Simulation summary

KAsBr4 in #52 was studied in r²SCAN+rVV10 with independent particles and HSE06's gap, where its absorption coefficient at 589 nm equals 0.00 per μm.
Within an independent-particle absorption spectrum (r²SCAN, shifted to HSE06's gap), β-AlGaO3 is found to have an absorption coefficient at 589 nm of 0.00 per μm, an optical birefringence at 589 nm of 0.027 and a computed absorption onset offset E_onset − Eg of 0.12 eV.
Within r²SCAN+rVV10 with independent particles and HSE06's gap, Hg3ZrTe2Br6 in C2/c is found to have an absorption coefficient at 589 nm of 0.00 per μm.